Simulation summary

Formula & Space group & System & Functional & Result \\
\hline
PrZn3MnN4 & #156 & - & DFT-r2SCAN & density 6.44 g/cm3; decomposition energy ΔEd (compound minus competing phases) 88 meV atom⁻¹; density of states at the Fermi level 0.27 per eV per atom \\
Ta2NiC2 & I4/mmm & - & DFT-r2SCAN & density 13.05 g/cm3; decomposition energy ΔEd (compound minus competing phases) -35 meV atom⁻¹; atomization energy per atom 7.74 eV atom⁻¹; density of states at the Fermi level 0.27 per eV per atom \\
ScTi3Co3Pd9 & #166 & - & DFT-r2SCAN & density 9.59 g/cm3; decomposition energy ΔEd (compound minus competing phases) 60 meV atom⁻¹; atomization energy per atom 4.87 eV atom⁻¹; density of states at the Fermi level 0.35 per eV per atom \\
CsEuYF7 & #8 & - & r2SCAN+rVV10 & density 4.71 g/cm3; decomposition energy ΔEd (compound minus competing phases) 38 meV atom⁻¹; atomization energy per atom 5.38 eV atom⁻¹ \\
Sc2GeSe5 & #2 & - & r2SCAN+rVV10 & density 4.55 g/cm3; decomposition energy ΔEd (compound minus competing phases) 17 meV atom⁻¹; atomization energy per atom 4.58 eV atom⁻¹ \\
La3O4F & #63 & - & DFT-r2SCAN & density 5.86 g/cm3; decomposition energy ΔEd (compound minus competing phases) 60 meV atom⁻¹; atomization energy per atom 6.80 eV atom⁻¹ \\
AgHgF2 & I4/mmm & - & DFT-r2SCAN & density 8.91 g/cm3; decomposition energy ΔEd (compound minus competing phases) 45 meV atom⁻¹; atomization energy per atom 2.49 eV atom⁻¹ \\
CaLuAgTe3 & #62 & - & r2SCAN+rVV10 & density 6.84 g/cm3; decomposition energy ΔEd (compound minus competing phases) 40 meV atom⁻¹; atomization energy per atom 4.18 eV atom⁻¹ \\
SrNd2Cu2O6 & #139 & - & DFT-r2SCAN & density 6.99 g/cm3; decomposition energy ΔEd (compound minus competing phases) 26 meV atom⁻¹ \\
Zn2Sb2O5 & #55 & spin polarisation off & r2SCAN+U+rVV10 & density 6.00 g/cm3 \\
AgBi2Te4 & #6 & - & r2SCAN+rVV10 & density 7.75 g/cm3; atomization energy per atom 2.81 eV atom⁻¹; density of states at the Fermi level 0.043 per eV per atom \\
Fe9C & #186 & - & DFT-r2SCAN & density 7.50 g/cm3; decomposition energy ΔEd (compound minus competing phases) 163 meV atom⁻¹; atomization energy per atom 4.80 eV atom⁻¹; density of states at the Fermi level 0.78 per eV per atom \\
W2RhZn & #67 & - & DFT-r2SCAN & density 15.07 g/cm3; decomposition energy ΔEd (compound minus competing phases) 56 meV atom⁻¹; atomization energy per atom 5.90 eV atom⁻¹; density of states at the Fermi level 0.31 per eV per atom \\
Fe3Co4Si & #127 & - & DFT-r2SCAN & density 7.97 g/cm3; atomization energy per atom 4.98 eV atom⁻¹; density of states at the Fermi level 0.291 per eV per atom \\
BiAl2Se5 & #166 & - & r2SCAN+rVV10 & density 5.15 g/cm3; decomposition energy ΔEd (compound minus competing phases) 189 meV atom⁻¹; atomization energy per atom 3.51 eV atom⁻¹; density of states at the Fermi level 0.43 per eV per atom \\
NaFe4As12 & #204 & - & DFT-r2SCAN & density 6.58 g/cm3; decomposition energy ΔEd (compound minus competing phases) 14 meV atom⁻¹; atomization energy per atom 3.34 eV atom⁻¹; density of states at the Fermi level 0.39 per eV per atom \\
HgGa2S2 & P3m1 & - & r2SCAN+rVV10 & density 5.78 g/cm3; decomposition energy ΔEd (compound minus competing phases) 251 meV atom⁻¹; atomization energy per atom 2.96 eV atom⁻¹ \\
KSr2Ni2O6 & P1 & - & r2SCAN+U & density 5.00 g/cm3; decomposition energy ΔEd (compound minus competing phases) 37 meV atom⁻¹ \\
NiInC & Pm & - & DFT-r2SCAN & density 6.95 g/cm3; decomposition energy ΔEd (compound minus competing phases) 67 meV atom⁻¹; atomization energy per atom 4.97 eV atom⁻¹; density of states at the Fermi level 0.37 per eV per atom \\
CaIn3Ge4 & Pc & - & DFT-r2SCAN & density 5.66 g/cm3; decomposition energy ΔEd (compound minus competing phases) 44 meV atom⁻¹; atomization energy per atom 3.29 eV atom⁻¹; density of states at the Fermi level 0.20 per eV per atom \\
Ti3Rh5 & #55 & - & DFT-r2SCAN & density 9.52 g/cm3; decomposition energy ΔEd (compound minus competing phases) -45 meV atom⁻¹; atomization energy per atom 5.99 eV atom⁻¹; density of states at the Fermi level 0.49 per eV per atom \\
Ag2MgHfO4 & #12 & - & DFT-r2SCAN & density 7.40 g/cm3; atomization energy per atom 5.36 eV atom⁻¹ \\
BeGe2P2 & Pnna & - & r2SCAN+rVV10 & density 3.79 g/cm3; decomposition energy ΔEd (compound minus competing phases) 72 meV atom⁻¹; atomization energy per atom 4.02 eV atom⁻¹ \\
BaZnSbTe4 & #49 & - & DFT-r2SCAN & density 5.12 g/cm3; decomposition energy ΔEd (compound minus competing phases) 45 meV atom⁻¹; atomization energy per atom 2.95 eV atom⁻¹ \\